The reaction Ru(tmm)(CO)3 → Ru(tmm)(CO)2* + CO (Ru(tmm)(CO)3 = tricarbonyl(trimethylenemethane)ruthenium) at a full inhibitor layer of methanesulfonic acid (bound by MeSO3H + OH* → CH3SO3* + H2O; 3.4 per nm²) on a-SiO₂ (4.1 OH/nm²) (lateral cell area: 1.45 nm²) was studied in HSE06-D3(BJ)//r2SCAN+rVV10 (remark: not checked against measurements; from a constrained structure, not a true saddle; one patch of a glass that a learned potential made; the constraint may raise the top; the slab has a lower form), where its transition-state energy (relative to the separated reactants) equals 2.67 eV, its activation barrier (from the adsorbed state) equals 3.35 eV and its shift of the transition-state energy by the inhibitor (inhibited less uninhibited surface, each at its best site) equals 1.73 eV.